DFT results

Si(110) surface with H termination, reaction SiHCl3(g) + H* → SiHCl2* + HCl(g) (exchange with a surface group; the two bonds swap partners) at a surface Si atom, 1.25 nm² slab cell / ωB97M-V//r²SCAN+rVV10 (remark: not checked against measurements) / forward reaction barrier from the adsorbed state 2.81 eV / transition state energy with respect to the isolated reactants 2.48 eV / backward barrier from the adsorbed products 1.92 eV / effective energy barrier including the desorption step (largest climb from any state to any later state) 2.81 eV
amorphous SiO$_{2}$ with 4.1×10¹⁴ OH/cm², reaction O-H* + SiHCl3 → O-SiHCl2* + HCl (first ligand exchange), 1.45 nm² slab cell / ωB97M-V//r²SCAN+rVV10 (remark: r2SCAN+rVV10 missed its lab check on barriers; one patch of a glass that a learned potential made) / forward reaction barrier from the adsorbed state 1.03 eV / transition state energy with respect to the isolated reactants 0.35 eV / backward barrier from the adsorbed products 0.99 eV / effective energy barrier including the desorption step (largest climb from any state to any later state) 1.03 eV